TaLu2YO7 (Cmcm) by r²SCAN -> lattice parameter along the a axis 7.335 Å, cell parameter along the b axis 10.34 Å, c 7.399 Å
Pd13Cu3 (Amm2) by r²SCAN -> lattice parameter along the a axis 7.689 Å, cell parameter along the b axis 7.718 Å, c 7.735 Å